Co$_2$Si$_3$(010) slab in Pcca, spin polarisation off; r2SCAN meta-GGA; surface energy: 1.45 J m-2
GaPt$_3$B(131) slab in Cmcm; r2SCAN meta-GGA; surface energy: 1.20 J m-2
BiAlTeCl4 in I-4, (110) surface; r2SCAN+rVV10; surface energy: 0.20 J m-2
Si2Se in Cmcm, (010) surface; r2SCAN+D4; surface energy: 0.12 J m-2
BaKPSe$_4$(010) slab in Pnma; r2SCAN+rVV10; surface energy: 0.33 J m-2
Zr$_7$Hf(21$\bar{3}$0) slab in P$\bar{6}$m2; r2SCAN meta-GGA; surface energy: 1.84 J m-2
HfTaFe4 in P-3m1, (10-10) surface; r2SCAN+rVV10; surface energy: 2.99 J m-2
La12Ni6Sb in Im-3, (110) surface, no spin; r2SCAN meta-GGA; surface energy: 0.78 J m-2
YMoB3 in P21/m, (111) surface; r2SCAN meta-GGA; surface energy: 2.30 J m-2
CuLaSe$_2$(111) slab in P2$_1$/c; r2SCAN meta-GGA; surface energy: 0.49 J m-2
CdSc$_3$N(110) slab in Pm$\bar{3}$m; r2SCAN meta-GGA; surface energy: 1.85 J m-2
Zr$_2$Ca$_3$O$_7$(101) slab in I4/mmm; r2SCAN meta-GGA (remark: perhaps lowered by a distortion); surface energy: 0.66 J m-2
Hf$_3$N$_4$(100) slab in Pnma; r2SCAN+rVV10; surface energy: 2.01 J m-2
Ga$_3$CuSc$_2$(101) slab in Pmm2; r2SCAN meta-GGA; surface energy: 1.37 J m-2
AlLa$_3$Te$_6$(111) slab in Cmc2$_1$; r2SCAN+rVV10; surface energy: 0.58 J m-2
VFe4Co in P4/mmm, (102) surface; r2SCAN meta-GGA; surface energy: 2.75 J m-2
Be$_2$Si$_2$As$_3$P(30$\bar{1}$) slab in C2; r2SCAN meta-GGA; surface energy: 1.08 J m-2
CoPt8 in I4/mmm, (211) surface; r2SCAN meta-GGA; surface energy: 2.02 J m-2
cubic Laves phase Mg$_2$La(331) slab; r2SCAN meta-GGA; surface energy: 0.94 J m-2
HgCu$_2$GeTe$_2$Se$_2$(111) slab in C2; r2SCAN meta-GGA; surface energy: 0.37 J m-2
In$_5$TlS$_6$(102) slab in P2$_1$/m; r2SCAN meta-GGA; surface energy: 0.29 J m-2
SnAl$_2$Te(102) slab in I$\bar{4}$2d; r2SCAN+rVV10; surface energy: 0.71 J m-2
Ti$_2$HfN$_2$(010) slab in Immm; r2SCAN meta-GGA; surface energy: 1.94 J m-2
MnSb$_3$(110) slab in Im$\bar{3}$; r2SCAN meta-GGA; surface energy: 0.54 J m-2